Calculated properties

Within a mean-field microkinetic model on r²SCAN+rVV10//rev-vdW-DF2 (worse than guessing on published processes), thermal ALD of ScSi on Sc/Si-terminated ScSi(010) (axes c < a < b) from Sc(N(CH3)2)3, then Si2H6 (doses: 10 Pa for 2 s then 100 Pa for 10 s, with 5 s purges) (remark: this model missed its lab check; the model has no silicide that is richer in Si; growth from the precursor alone may be false; the model has no sink for the precursor's carbon, so any that stays limits growth; saturation is unsure, as dense layers rebuild the surface; no growth of ScSi, with solid C favoured; that may be false, as this functional puts deposition too far uphill) is found to have a net growth per cycle (GPC) of Sc at 300 °C of 0.00 atoms/nm².